At the MACE-MPA-0 (machine-learned potential) level, Co4Ni5 in I4/mmm, #139 shows a bulk modulus of 219 GPa.
At the MACE-MPA-0 (machine-learned potential) level, BaMgS2O8 in P-3m1 shows a bulk modulus of 56 GPa.
At the DFT-PBEsol level, NaAlSn2O6 in R3, #146 shows a bulk modulus of 153 GPa.
According to DFT-PBEsol, Ta8AlGaGe2 in P422, #89 has a bulk modulus of 207 GPa.
According to Stillinger-Weber (force field), ordered Cd0.4Hg0.6Te in I-4m2, #119 has a bulk modulus of 42 GPa.
According to DFT-PBEsol, Ga3Al2As2Sb3 in R3m, #160 has a bulk modulus of 59 GPa.
According to DFT-PBEsol, NbZr3Ga2 in Fmm2 has a bulk modulus of 130 GPa.
At the PET-OMat-S (machine-learned potential) level, Sc2GeS in R-3m, #166 shows a bulk modulus of 78 GPa.
According to DFT-PBEsol, Cd2HgZnS4 in R3m, #160 has a bulk modulus of 64 GPa.
At the PET-OMAD-S (machine-learned potential) level, Al2CO in I-42d, #122 shows a bulk modulus of 158 GPa.
According to DFT-PBEsol, PdAuNiSn2 in P3m1, #156 has a bulk modulus of 124 GPa.
At the DFT-PBEsol level, Y2LuAlO6 in R-3, #148 shows a bulk modulus of 144 GPa.
According to PET-OMat-S (machine-learned potential), FePbF6 in R-3 has a bulk modulus of 12 GPa.
At the DFT-PBEsol level, Mo6PtCu in Pm-3, #200 shows a bulk modulus of 275 GPa.
According to PET-MAD-S 1.6 (machine-learned potential), Rb2NaInF6 in I4/m (remark: doubtful) has a bulk modulus of 44 GPa.
At the PET-OMAD-S (machine-learned potential) level, PbGe8Si3 in P3m1, #156 shows a bulk modulus of 63 GPa.
According to DFT-HSE06, WPt2Ni in Pmmm has a bulk modulus of 296 GPa.
According to DFT-PBEsol, TaV2Ir3Rh3Zn3 in Imm2, #44 has a bulk modulus of 256 GPa.
According to DFT-PBEsol, Nb3WCN2 in Imm2, #44 has a bulk modulus of 316 GPa.
At the MACE-MPA-0 (machine-learned potential) level, Nb2Si3C5 in P3m1, #156 shows a bulk modulus of 159 GPa.
At the MACE-MPA-0 (machine-learned potential) level, Ca3Ga3Ge2SbO14 in P321, #150 shows a bulk modulus of 94 GPa.
At the DFT-PBEsol level, W3Ag in Immm, #71 shows a bulk modulus of 263 GPa.
At the DFT-PBEsol level, Ti3Ta3C2N4 in P3m1 shows a bulk modulus of 312 GPa.
At the DFT-PBEsol level, Ta2FeCoPt4 in Cmmm, #65 shows a bulk modulus of 273 GPa.